Simulation summary

According to PBEsol at r2SCAN's lattice, the Hf_Zr-C_O associate in monoclinic zirconium oxide (charge +4, at a 3-fold site of O, C1 symmetry, local vibrational mode: the 3rd highest of 3) (remark: its lab check passed, but had no case like this; the structure may be metastable in r2SCAN; may lie within the host's longitudinal optical band) has a harmonic vibrational frequency of 824 1/cm.
At the PBEsol on rescaled r2SCAN geometries level, cleavage through a sheet of Ga on Ir sites in the (111) plane of Ir (space group Fm-3m) (3.91 Ga per nm² or 1 per 4 primitive cells of the plane, neutral cell, cut between atomic planes 2.22 Å apart) (remark: not checked against measurements) shows a relaxed cleavage energy (sum over both faces) of 4.93 J/m2.
At the transition-state theory on RPBE with r2SCAN+rVV10's prefactor level, a lone Cl ad-atom on Mg(0001) (remark: the same calculation in r2SCAN+rVV10 missed its lab check on barriers; only a scale, as the barrier is under 3 kT) shows a site-to-site jump frequency per path along the easiest direction at 250 °C of 2.7e+11 s⁻¹ and a site-to-site jump frequency per path along the easiest direction at 400 °C of 4.4e+11 s⁻¹.
At the HSE06 level, the Si_Ga-Cd_Ga associate in wurtzite gallium(III) nitride (ground-state structure at each charge state q) (remark: not checked against measurements) shows a ΔE^f (q = 0, hydrostatic, ΔV/V0 = -1.5%) of 50 meV, a ΔE^f (q = 0, hydrostatic, ΔV/V0 = +1.5%) of -50 meV, a change in defect formation energy at -2% biaxial strain in the (001) plane for charge state 0 of 114 meV, a change in defect formation energy at +2% biaxial strain in the (001) plane for charge state 0 of -131 meV, a ΔE_form (-1% strain, uniaxial stress ∥ [100], q = 0, most stable orientation) of 11 meV and a ΔE_form (+1% strain, uniaxial stress ∥ [100], q = 0, most stable orientation) of -37 meV.
At the RPBE//rev-vdW-DF2 level, the elementary step Mo(CH3)Cl4* + H* → MoCl4* + CH4* on Mo(111) (remark: this method puts whole depositions too far uphill) shows a reaction energy for separately adsorbed reactants and products of 0.09 eV.
At the PBEsol on HSE06 geometries level, interstitial vanadium (V, which isn't a vacancy) in diamond-cubic Ge (space group Fd-3m) (at the measured lattice, charge +2, spin 3/2, about Td symmetry, nucleus: V with 10 Ge at 2.58 to 2.86 Å, part of the defect and with the most spin) (remark: not checked against measurements) shows a CQ(⁵¹V) of 0.00 MHz.
At the HISS level, C substituting for O near the a-Al2O3/a-In3GaZn2O8 interface (depth in a-Al2O3 = 0.3 Å, relative to interface 1) (remark: one site in one model; a metastable level in HSE06; includes a wider rearrangement of the stack; the same calculation in HSE06 missed its lab check) shows a (+3/+2) charge transition level above the VBM of amorphous In3GaZn2O8 of 2.61 eV and a (+1/0) charge transition level above the VBM of amorphous In3GaZn2O8 of 2.72 eV.
According to HSE06, an interstitial O defect in the near-interface region of a SiO2/4H-SiC(11-20) stack (distance to interface 1 = 0.6 Å, in a-SiO2, CN(Si) = 2 at q = +2, CN(Si) = 2 at q = -2) (remark: one site in one model; the defect moves or rebonds away from this site; this method missed its lab check) has a defect level (+2/0) above EV of 4H-SiC of 1.02 eV, a thermodynamic charge-transition level ε(+2/0) below the conduction-band minimum of 4H-SiC of 2.11 eV, a (+2/0) charge transition level above the VBM of amorphous SiO2 of 3.42 eV and a (+2/0) charge transition level below the CBM of amorphous SiO2 of 4.05 eV.
According to optB88-vdW//rev-vdW-DF2, *SiH2F2 → *SiH2F + *F over Pt(111) (remark: the same calculation in rev-vdW-DF2 missed its lab check; it probably has a faster way to split; only an estimate, as no saddle converged; a reactant or product has no intact minimum) has a transition-state energy relative to the gas-phase reactant of 0.57 eV.
At the RPBE//r2SCAN+rVV10 level, the etch step (*O)3SiF + HF(g) + H2O(g) → (*O)2SiF2 + *OH + H2O(g) (HF breaking the Si-O back bond, with H2O as the proton's relay; once the site has reacted with 1 HF) on adsorbate-free α-quartz SiO2(0001) terminated by siloxane bridges (in-plane cell area of 1.44 nm²) (remark: r2SCAN+rVV10 missed its lab check on barriers; a better way to the gas may need less) shows an overall activation energy (maximum energy rise from any state to any later state, desorption included) of 0.83 eV.
At the r2SCAN on HSE06 geometries level, Pd on Ga's site in beta-Ga2O3 (space group C2/m) (charge 0, spin 1/2, on the Ga site with 6 O at a mean 2.00 Å, about C1 symmetry, nucleus: O with 3 Ga at 1.85 to 2.02 Å and 1 Pd at 2.23 Å, 2.23 Å from the atom with the most spin) shows a ¹⁷O quadrupolar coupling constant CQ of -2.40 MHz and a net spin within the atom's Voronoi cell of 0.124 electrons.
According to r²SCAN, a Ga atom (bonded to 4 O; 3.97 Å from the defect) at an O vacancy holding one H (charge +1; as H on metal; the missing O was bonded to 1 Ga and 3 Zn; nearest metals Ga at 1.8 Å, Zn at 2.0 Å, Zn at 2.5 Å, Zn at 2.7 Å and Ga at 3.2 Å) in amorphous Ga-Zn oxide (Ga:Zn = 1:5) (remark: such values missed their lab check; a learned potential made the glass) has a ⁷¹Ga QCC (C_Q) of -15.6 MHz and an electric-field-gradient (EFG) asymmetry η of 0.24.
At the r2SCAN ΔSCF on r2SCAN+rVV10 geometries level, a surface O atom (bonded to Hf, and to Hf of the adsorbate; accepting an H bond from O; 0.1 Å above the adsorbate-free surface's top heavy atom) beside the adsorbed product of the step O-Hf(OtBu)3* + H2O → O-Hf(OH)(OtBu)2* + tBuOH (earlier: Hf(OtBu)4 binds at O-H and loses OtBu as tBuOH) on hydroxylated monoclinic HfO2(-111) surface (2.3 terminal OH/nm², 2.3 bridging OH/nm²) (surface coverage 0.76 nm⁻²) (remark: its lab check passed, but had no case like this; the product may have lower forms) shows an EB(O 1s) (adsorbate-free surface E_vac = 0, calibrated to one experimental line) of 535.02 eV, an O 1s core-level shift with respect to the substrate line of -0.19 eV, an initial-state component of the O 1s binding energy shift with respect to the substrate line of -0.27 eV and a final-state relaxation term in BE(O 1s) − BE(substrate O 1s) of 0.08 eV.
At the LAK on r2SCAN geometries level, an H atom (neighbours Ga at 1.58 Å (which has 3 O), Ga at 2.10 Å (4 O); nearest O at 2.48 and 2.59 Å) at an O vacancy holding one H (charge +1; as H on metal; the missing O was bonded to 2 Ga and 1 Zn; nearest metals Ga at 1.7 Å, Zn at 2.2 Å, Ga at 2.2 Å, Zn at 2.8 Å and Ga at 3.2 Å) in amorphous InGaZnO_x (In/Ga/Zn molar ratio 2/3/1) (remark: such values missed their lab check, which had only other elements; a learned potential made the glass; includes a lasting rearrangement of the glass) shows an electric quadrupole coupling constant C_Q of the ²H nucleus of 0.085 MHz and an electric-field-gradient (EFG) asymmetry η of 0.10.
According to r2SCAN on HSE06 geometries, the Y_Al-Mg_Al associate in α-aluminium oxide (charge 0, spin 1/2, about C1 symmetry, nucleus: Y with 8 O at 2.07 to 3.05 Å, part of the defect, 4.12 Å from the atom with the most spin) (remark: the isotropic part lacks core polarization) has a ⁸⁹Y isotropic hyperfine coupling constant of -13.1 MHz and a ⁸⁹Y dipolar hyperfine coupling constant T (A∥ = A_iso + 2T) of -5.40 MHz.
At the r2SCAN+rVV10 level, C2H6 on bare La2O3(0001) in its hexagonal polymorph (0.83 intact molecules per nm²) shows a surface distortion energy of 0.00 eV, an adsorbate distortion energy of 0.00 eV, an interaction energy of the strained adsorbate and surface in the distortion/interaction analysis of -0.29 eV and a nonlocal dispersion contribution to the adsorption energy of -0.17 eV.
According to r2SCAN on HSE06 geometries, the H_i-B_In associate in ZB indium(III) phosphide (charge 0, spin 1/2, about C3v symmetry, nucleus: In with 4 P at 2.56 to 2.57 Å, 10.76 Å from the atom with the most spin, mean of 3 alike) (remark: this charge is never the stable one; the isotropic part lacks core polarization; in a test radical the isotropic part was over 25% off the all-electron value) has an isotropic part of the ¹¹⁵In hyperfine interaction of 8.63 MHz and a ¹¹⁵In dipolar hyperfine coupling T (A∥ = A_iso + 2T) of 0.39 MHz.
According to PBEsol ΔSCF on r2SCAN+rVV10 geometries, a C atom (in C4H12NSi; bonded to 2 H, N and C; one of 2 alike) of the adsorbed product of the step O-H* + SiH2(NEt2)2 → O-SiH2(NEt2)* + HNEt2 on hydroxylated wurtzite ZnO(10-10), with 3.0 terminal OH, 3.0 bridging OH and 3.0 H2O per nm² (coverage 0.75 per nm²) (remark: its lab check passed, but had no case like this; the product may have lower forms) has an EB(C 1s) (adsorbate-free surface E_vac = 0, calibrated to one experimental line) of 290.03 eV.
According to r²SCAN, a Zn atom (bonded to 4 O; 2.40 Å from the defect) at interstitial H (charge +1; as a hydroxyl; nearest metals Zn at 2.3 Å, Zn at 2.4 Å, Zn at 2.5 Å, Ga at 2.6 Å and In at 2.9 Å) in a-InGaZnO4 model prepared by cooling at 3 K/ps (remark: such values missed their lab check; a learned potential made the glass; includes a lasting rearrangement of the glass) has a nuclear quadrupole coupling constant C_Q of ⁶⁷Zn of 16.8 MHz and an electric-field-gradient (EFG) asymmetry η of 0.67.
At the DD-RSH-CAM level, Au_i in B1 lead sulphide shows a nearest-neighbour Au–S distance, charge state +1 of 2.32 angstrom.
At the harmonic transition-state theory on r2SCAN+rVV10//rev-vdW-DF2 level, the surface reaction HCOOH* → HCOO* + H* on the (211) face of rhodium at an initial methylcyclopentadienyl (MeCp) coverage of 1.7 nm⁻² (A = 1.78 nm²) (remark: the same calculation in rev-vdW-DF2 missed its lab check on clean surfaces' barriers; the layer has a lower arrangement that the search missed; the slab's lower magnetic state isn't used) shows a 200 °C forward rate constant, log10(k/s⁻¹) of 12.1, a 300 °C forward rate constant, log10(k/s⁻¹) of 12.2, a 400 °C forward rate constant, log10(k/s⁻¹) of 12.4 and a log₁₀(k_−1/s⁻¹), reverse step, per site with θ = 1 for each reacting adsorbate, T = 300 °C of 1.9.
According to PBEsol on rescaled r2SCAN geometries, one Br atom captured by the Ni monovacancy in nickel monosilicide (space group Pnma) (Br coordinated by 5 Ni and 3 Si, one Si displaced from its site onto the Ni sublattice, vacancy formation energy included, Br from HBr with H2 as by-product, removed Ni referenced to elemental Ni) (remark: not checked against measurements) has a solution energy E_sol excluding zero-point energy of 5.74 eV and a dissolution energy with r2SCAN zero-point correction of 5.74 eV.
According to r²SCAN, the Ga_Si-Au_Si associate in diamond cubic silicon (space group Fd-3m) (net spin moment: 2 μB for charge 0, 1 μB for charge -1) (remark: the spin is unsure; from an extrapolated curve; such barriers missed their lab check, and real ones can be far lower) has an electron capture barrier Eb (classical, CCD, initial charge state q = 0) of 0.21 eV.
At the harmonic transition-state theory on optB88-vdW//rev-vdW-DF2 level, Ru(acac)(CO)2_ad → Ru(acac)(CO)_ad + CO_ad on ruthenium (0001) (acac: acetylacetonate) (remark: the same calculation in rev-vdW-DF2 missed its lab check on barriers; a ligand is bound by another atom than usual) shows a 200 °C forward rate constant, log10(k/s⁻¹) of 11.5, a 300 °C forward rate constant, log10(k/s⁻¹) of 12.1 and a 400 °C forward rate constant, log10(k/s⁻¹) of 12.5.
At the optB88-vdW//rev-vdW-DF2 level, Al(CH3)2ClI adsorbed on the Al/Cu-terminated (101) surface of θ-CuAl2 (remark: the same calculation in rev-vdW-DF2 missed its lab check) shows a formation energy relative to Al(s), CH4(g), HCl(g), HI(g) and H2(g) of -2.70 eV.
According to TASK on r2SCAN geometries, SnO2:As (P42/mnm, 2.08% of Sn sites, [As] = 5.7×10²⁰ cm⁻³) (neutral dopants in a periodic supercell, undoped r2SCAN lattice parameters, without SOC) (remark: the same calculation in HSE06 missed its lab check) has a calculated doping-induced change in the separation of the host-like conduction and valence band edges of -0.216 eV.
At the HISS level, interstitial O near the interface of Al2O3 on GaN(0001) (2.2 Å into the GaN from interface 1, the Ga face, (0001), of GaN against Al2O3, bonded to 4 Ga at charge +2, bonded to 3 Ga at charge -2) (remark: one site in one model; not converged with the cell's size; the same calculation in HSE06 missed its lab check) shows an Et − Ev (0/-2), GaN of 3.15 eV.
At the RPBE ΔSCF on r2SCAN+rVV10 geometries level, an N atom (in C11H22HfN3; bonded to 2 C and Hf; one of 2 alike) of reacted HfCp(NMe2)3 (split into C11H22HfN3 (on Al and Ru) and H (on Ru)) on pristine RuAl (110) facet (surface coverage 1.00 nm⁻²) (remark: not checked against measurements; other products may be lower; the hole is probably overscreened in this small cell) shows a core-level N 1s binding-energy shift (relative to N bonded to 2 C and Hf in gaseous HfCp(NMe2)3, a mean over 3 such atoms, after adding the adsorbate-free surface's work function) of -0.39 eV.
At the r2SCAN on r2SCAN+rVV10 geometries level, a surface Ta atom (bonded to H and 10 Ta; level with the adsorbate-free surface's top heavy atom; one of 2 alike) beside the adsorbed product of the step OMe* → H2C=O* + H* (earlier: OMe is adsorbed alone) on clean (110) surface of tantalum (surface coverage 0.81 nm⁻²) (remark: the product may have lower forms) shows a ground-state QTAIM charge of Ta of 0.08 e and a Bader atomic charge q(Ta) in the core-hole final state, hole charge counted of -0.62 e.
According to HSE06 ΔSCF, an N atom (bonded to 4 Si at 1.79 to 1.93 Å; 4.4 Å from the defect's centre; 0.6 Å into the amorphous Si2N2O from the interface) at an N vacancy (charge +1; 3.2 Å into the amorphous Si2N2O from the interface) in a stack of Si(001)–Si2N2O interface (remark: atoms' shifts narrowly missed their lab check; one small model of the interface) has a N 1s core-level shift relative to the same atom in the defect-free structure of 1.78 eV.
At the HSE06//r2SCAN+rVV10 level, the removal of one surface atom as NH3(g) on β-Si3N4(10-10) with 4.5 NH2 and 4.5 NH per nm², after adsorbing 4.5 HF per nm² (1.32 nm² cell) (remark: not checked against measurements; an upper bound) shows a minimum removal energy over the sites sampled, any ligands coming from the surface of 0.32 eV.
At the transition-state theory with Eckart tunneling on r2SCAN-D4//ωB97X-D3(BJ) level, the gas-phase oxygen transfer Ir(C2H4)(acac) + N2O → IrO(C2H4)(acac) + N2 (acac: acetylacetonate) (remark: the same calculation in ωB97M-V missed its lab check on rates; spin-contaminated; needs a change of spin, so may be far slower; strong spin-orbit coupling is left out; a far lower saddle may exist) shows a log10 of the high-pressure-limit rate constant (cm³ molecule⁻¹ s⁻¹) for the singlet pathway at 100 °C of -9.5, a log10 of the high-pressure-limit rate constant (cm³ molecule⁻¹ s⁻¹) for the singlet pathway at 200 °C of -9.9, a log10 of the high-pressure-limit rate constant (cm³ molecule⁻¹ s⁻¹) for the singlet pathway at 300 °C of -10.4 and a log10 of the high-pressure-limit rate constant (cm³ molecule⁻¹ s⁻¹) for the singlet pathway at 400 °C of -10.8.